Simulation summary

| Compound | Space group | System | Functional | Result |
|---|---|---|---|---|
| Be3 O4 Sr1 | P-62c | spin-paired calculation | PBE | modulus of rigidity (G) 78 GPa; elastic modulus 196 GPa |
| Ca1 N2 Si1 | I-42d | - | G0W0 with the Bethe-Salpeter equation (from r2SCAN) | G0W0-BSE energy of the first direct exciton 5.82 eV; computed electron–hole binding energy counted in the optical gap E_opt 0.57 eV |
| Eu1 Pt1 Si1 | P-6m2 | - | PBE | total magnetic moment per atom 0.00 μB per atom |
| Ga2 Hf1 Zn3 | P4/mmm | - | r²SCAN | total magnetic moment per atom 0.00 μB per atom |